At the PBEsol level, a sheet of GeBi2Te4 (under +1% of biaxial strain in its plane) (remark: doubtful) shows an EA of 4.98 eV.